[DFT-r2SCAN] YCu2Zn intermetallic in Pnma, Y_Cu^× (9-fold site), cell size N_atoms = 32: mean outward relaxation of the nearest neighbours around the defect = 0.174 Å, maximum change in position of a host atom = 0.713 Å
[DFT-r2SCAN] Fe5Co5PtNi intermetallic in Imm2, V_Fe^× (site 4 of 5), cell size N_atoms = 24: mean outward relaxation of the nearest neighbours around the defect = -0.014 Å, maximum change in position of a host atom = 0.084 Å
[DFT-r2SCAN] Ba6Mg7 in R-3m, neutral Ba vacancy (15-fold site), 26-atom cell: mean outward relaxation of the nearest neighbours around the defect = 0.038 Å, maximum change in position of a host atom = 0.158 Å
[DFT-r2SCAN] WMo8 in I4/mmm, neutral W-on-Mo antisite (next to 8 Mo), 27-atom cell: mean outward relaxation of the nearest neighbours around the defect = 0.001 Å, maximum change in position of a host atom = 0.001 Å
[DFT-r2SCAN] manganese iron tantalum oxide Mn2FeTaO6 in R3, V_Fe^×, cell size N_atoms = 40: mean outward relaxation of the nearest neighbours around the defect = 0.200 Å, maximum change in position of a host atom = 0.345 Å
[DFT-r2SCAN] lanthanum rhodium aluminum germanide La2RhAl4Ge2 in C2/m, La_Al^×, cell size N_atoms = 36: mean outward relaxation of the nearest neighbours around the defect = 0.155 Å, maximum change in position of a host atom = 0.581 Å
[DFT-r2SCAN] TaCuAl2 intermetallic in P4/mmm, Al_Cu^×, cell size N_atoms = 32: mean outward relaxation of the nearest neighbours around the defect = 0.031 Å, maximum change in position of a host atom = 0.071 Å
[DFT-r2SCAN] scandium ruthenium rhodium boride ScRuRh2B in P4/mmm, V_Ru^×, cell size N_atoms = 30: mean outward relaxation of the nearest neighbours around the defect = -0.444 Å, maximum change in position of a host atom = 0.444 Å